We ran rev-vdW-DF2 on the band of the bend of CH bonded to two C and Ru (mixed with the Si-O stretch of OH bonded to Ru and Si; the 5th highest in wavenumber of 5 such; 7 modes per cell) at the reacting site before the step O-Ru(C5H5)* + HCOOH → O-Ru(O2CH)* + CpH (earlier: RuCp2 binds at O-H and loses Cp as CpH) on (101) surface of α-cristobalite SiO2 with 4.9 Q³ silanols/nm² (A_cell = 1.6 nm²) (remark: not checked against measurements) and found that its IR band intensity per simulation cell (electric field along the surface normal) is 76 km/mol.